DFT results

| crystal | system | theory | remark | net Bader charge of the hafnium atom under attack [e] | Bader charge on the leaving O atom [e] | AIM charge on the attacking hydrogen atom from the reactant molecule [e] | QTAIM charge of the transferred H atom [e] |
|---|---|---|---|---|---|---|---|
| a-Hf2Si2O5N2 | reaction Hf-O + H2 → Hf-H + H-O of one molecule with one Hf-O bond, at one 2.33 Å bond picked as typical, with the attacked Hf bonded to 5 O and 2 N, and the leaving O to 1 Si and 2 Hf at angles of 87° and 108° to the bond, with the molecule beside it, before it reacts | r²SCAN+rVV10 | a learned potential made the glass | 2.58 | -1.49 | 0.06 | -0.04 |